First-principles data

C54-TiSi2(001)/C54-TiSi2(001) interface containing Cl at an areal density of 11.9 × 10¹⁴ atoms/cm², stack reads bottom to top, no relative rotation of close-packed rows, lattice constants a < b < c
functional: RPBE
remark: the same calculation in r2SCAN missed its lab check; an idealized interface; a small or negative work is unsure; a lower structure may exist
work of separation (at the weakest cut): 0.05 J/m²

(31-43) twin boundary of WC-structured TaN
functional: PBEsol
remark: not checked against measurements; a lower structure may exist
work of separation: 3.64 J/m²

bcc W Σ57 (227)[1-10] symmetric tilt grain boundary
functional: PBEsol
remark: not checked against measurements
work of separation: 5.48 J/m²

the Σ77 (8-23)[11-2] symmetric tilt grain boundary in diamond-cubic Si
functional: PBEsol
remark: not checked against measurements
work of separation: 2.19 J/m²

Σ37 (743)[-111] symmetric tilt grain boundary in bcc Mo
functional: PBEsol
remark: not checked against measurements; may depend on the cell's size
work of separation: 5.13 J/m²

Σ3(77-2)/(1 1 10)[1-10] asymmetric tilt boundary of body-centered cubic niobium
functional: r2SCAN
remark: not checked against measurements
work of separation: 4.02 J/m²

Σ27 (115)[1-10] symmetric tilt grain boundary in rock-salt TiC
functional: RPBE
remark: not checked against measurements
work of separation: 2.46 J/m²

(3 3 10)[1-10] symmetric tilt boundary of C11b-WSi2
functional: RPBE
remark: not checked against measurements
work of separation: 2.95 J/m²